* ArCr2CBr2 (P-3m1): r2SCAN+rVV10 maximum local magnetic moment 2.40 μB, magnetization 0.00 T, energy gain of the FM state over the most stable alternative spin configuration -350 meV per magnetic atom
* Cl₆Cs₂MgV (P3̄m1): r2SCAN+rVV10 magnetic moment per atom 0.00 μ_B/atom